Calculated properties

P diffusion along the bcc Mo Σ5[001](210) STGB
functional: DFT (PBEsol)
remark: the same calculation in r2SCAN missed its lab check
energy difference between substitutional P and the most stable state of P there: 0.00 eV
ΔE(P_Mo–V_Mo) vs. the lowest-energy P configuration there: 1.52 eV

P diffusion along the Σ11 [1-10] symmetric tilt boundary with a (113) boundary plane in fcc Ir
functional: DFT (PBEsol)
remark: the same calculation in r2SCAN missed its lab check
energy difference between substitutional P and the most stable state of P there: 0.00 eV
ΔE(P_Ir–V_Ir) vs. the lowest-energy P configuration there: 0.81 eV
relative energy of the P interstitial or interstitialcy, referenced to the most stable P state there: 0.73 eV